Relaxed structures from a DFT study of Zn on In's site next to interstitial F in In2O3 (Ia-3); on the In site with 6 O at a mean 2.18 Å

They can include metastable forms, forms that only their symmetry keeps from distorting, and reference structures, such as a clean host or a free molecule. Many lattices were held, and may come from another functional. Learned potentials proposed many of the starting structures, and made any amorphous part.

A supercell with the defect (1 F, 63 In, 96 O and 1 Zn atoms, charge -1, net moment 1 μB), relaxed in HSE06:
161
Lattice="0 -10.157 -10.157 0 -10.157 10.157 -10.157 0 10.157" pbc="T T T"
In -2.195 -10.145 -7.617
O -0.973 -11.561 -6.41
O -1.434 -8.797 -6.044
In -0.002 -15.22 -5.075
In -2.546 -12.334 -5.073
In -0.014 -10.134 -5.064
In -0.011 -5.072 -5.06
O -1.428 -13.879 -4.11
O -3.67 -8.788 -4.081
O -4.118 -11.578 -3.753
O -0.989 -6.505 -3.7
O -1.354 -11.108 -3.639
In -0.013 -12.687 -2.883
In -2.193 -15.237 -2.538
In -2.934 -10.191 -2.504
In -2.228 -5.154 -2.491
In -5.077 -12.675 -2.168
F -3.486 -7.201 -1.59
O -6.445 -11.165 -1.457
O -4.715 -9.186 -1.515
O -3.732 -14.289 -1.431
O -1.447 -9.169 -1.366
O -0.962 -13.82 -1.346
O -0.983 -3.655 -1.34
O -1.418 -16.583 -0.973
O -3.643 -11.541 -0.962
O -1.24 -6.386 -0.869
In -2.539 -13.042 -0.008
In -7.589 -12.315 -0.01
In -0.017 -10.171 -0.002
In -5.059 -5.106 -0.016
In -2.531 -2.883 0.005
Zn -5.085 -10.263 0.142
In -2.417 -7.866 0.122
O -3.645 -16.584 0.952
O -1.41 -11.504 0.98
O -6.506 -8.803 1.02
O -3.625 -6.378 1.038
O -1.427 -1.326 0.974
O -0.969 -18.883 1.348
O -4.104 -13.821 1.335
O -6.05 -11.567 1.344
O -3.695 -9.152 1.327
O -4.104 -3.64 1.339
O -1.338 -14.268 1.416
O -8.819 -11.109 1.425
O -0.901 -8.747 1.382
O -6.405 -6.035 1.413
O -1.322 -4.076 1.444
In -5.067 -7.639 2.175
In -2.884 -15.233 2.528
In -7.263 -10.132 2.526
In -2.209 -10.147 2.521
In -2.876 -5.047 2.559
In -5.074 -12.669 2.856
In -10.155 -7.609 2.891
In -5.08 -2.535 2.881
O -6.426 -14.235 3.641
O -3.738 -11.099 3.648
O -4.117 -16.646 3.691
O -1.343 -16.196 3.665
O -9.184 -13.801 3.741
O -0.977 -11.573 3.732
O -8.816 -9.179 3.673
O -4.109 -6.502 3.744
O -1.337 -6.037 3.662
O -6.422 -4.106 3.66
O -3.736 -0.958 3.654
O -6.035 -8.723 3.759
O -3.657 -13.857 4.069
O -6.503 -11.485 4.109
O -1.424 -8.805 4.106
O -8.741 -6.415 4.122
O -3.66 -3.722 4.114
In -5.093 -15.195 5.033
In -5.082 -20.302 5.076
In -2.56 -17.409 5.076
In -7.623 -13.015 5.078
In -2.537 -12.357 5.076
In -5.081 -10.153 5.081
In -0.009 -10.157 5.079
In -7.615 -7.958 5.083
In -2.543 -7.271 5.075
In -5.077 -5.079 5.078
In -7.616 -2.883 5.086
O -6.524 -16.549 6.017
O -6.494 -6.422 6.05
O -1.428 -13.898 6.062
O -8.748 -11.485 6.054
O -3.655 -8.815 6.053
O -6.464 -19.336 6.429
O -3.742 -16.104 6.361
O -6.07 -13.793 6.415
O -4.112 -11.581 6.416
O -9.196 -8.723 6.441
O -0.969 -6.491 6.42
O -6.037 -3.653 6.424
O -8.824 -14.248 6.502
O -1.353 -11.127 6.495
O -6.428 -9.184 6.511
O -3.73 -6.052 6.497
O -8.809 -4.109 6.503
In -5.118 -17.718 7.209
In -0.013 -12.703 7.275
In -5.072 -7.619 7.271
In -7.29 -15.221 7.62
In -7.969 -10.15 7.623
In -2.884 -10.162 7.616
In -7.246 -5.068 7.617
In -10.153 -17.774 7.961
In -5.078 -12.702 7.96
In -10.155 -7.604 7.991
O -8.825 -16.205 8.737
O -3.735 -14.272 8.741
O -6.429 -11.125 8.734
O -1.347 -9.187 8.735
O -8.753 -6.039 8.736
O -6.097 -16.641 8.792
O -9.194 -11.573 8.814
O -4.105 -8.746 8.809
O -6.024 -6.514 8.815
O -9.208 -1.422 8.815
O -8.739 -18.972 9.179
O -6.493 -13.884 9.186
O -3.659 -11.508 9.18
O -8.767 -8.814 9.197
O -6.494 -3.748 9.199
In -5.077 -10.161 10.147
In -2.535 -7.966 10.15
In -5.068 -5.081 10.149
In -10.155 -20.311 10.154
In -7.596 -17.458 10.16
In -10.149 -15.243 10.157
In -7.614 -12.353 10.158
In -7.612 -7.265 10.155
In -10.084 -5.014 10.166
O -8.732 -13.891 11.128
O -6.504 -8.815 11.107
O -8.701 -3.699 11.142
O -9.176 -16.657 11.507
O -6.047 -11.572 11.496
O -9.156 -6.48 11.521
O -8.807 -11.131 11.576
O -3.735 -9.19 11.567
O -6.411 -6.045 11.577
In -5.076 -7.617 12.33
In -10.155 -12.698 12.357
In -10.148 -2.512 12.361
In -7.954 -15.239 12.694
In -7.271 -10.154 12.69
In -7.949 -5.067 12.698
In -10.136 -7.601 13.062
O -8.811 -9.186 13.815
O -9.186 -13.816 13.893
O -6.045 -8.734 13.866
O -6.501 -11.502 14.258
O -8.734 -6.407 14.275
In -7.629 -7.963 15.224
O -8.749 -11.505 16.2
O -9.205 -8.739 16.577
In -7.948 -10.163 17.772
